amorphous HfO2 with 6.7 F per nm², reacted HF (split into F (on Hf) and H (on O)), coverage 0.84 per nm² / r2SCAN on r2SCAN+rVV10 geometries (remark: one small patch, and a learned potential made the glass; the surface is metastable, as it has a lower form; other products may be lower) / change in the vacuum energy level from the adsorbate-free to the adsorbate-covered surface 0.24 eV
(101) surface of α-cristobalite SiO2 with a single-silanol density of 4.9 nm⁻², adsorbed product of the step O-Ru(C5H5)* + O3 → O-Ru(C5H5O3)* (earlier: RuCp2 binds at O-H and loses Cp as CpH), coverage 0.61 per nm² / r2SCAN on r2SCAN+rVV10 geometries (remark: the product may have lower forms) / change in the vacuum energy level from the adsorbate-free to the adsorbate-covered surface -0.13 eV